monoclinic Sc2Nb2Fe2SiGe3 (space group Cm, #8), under biaxial strain of -1.5% in the (100) plane
functional: HSE06
cell volume per atom: 15.4 Å³ per atom

delafossite YCuO2 (space group R-3m), -2.4% biaxial strain in the (10-10) plane
functional: r²SCAN
cell volume per atom: 14.9 Å³ per atom

tetragonal Cd4Sb2Te (space group I4/mmm, #139)
functional: PBEsol+D3(BJ)
cell volume per atom: 30.1 Å³ per atom

monoclinic C5H5ClIAs (space group P21/m, #11), P = 1 GPa
functional: HSE06+D3(BJ)
cell volume per atom: 14.7 Å³ per atom

tetragonal Ca2Cu2BiSb (space group P-4m2, #115)
functional: r²SCAN
cell volume per atom: 23.6 Å³ per atom

orthorhombic MgGe2O5 (space group Cmcm, #63)
functional: HSE06
cell volume per atom: 10.5 Å³ per atom

orthorhombic V3C (space group Cmcm, #63)
functional: PBEsol
cell volume per atom: 10.6 Å³ per atom

monoclinic FeS2I (space group C2/m, #12)
functional: PBEsol
cell volume per atom: 19.4 Å³ per atom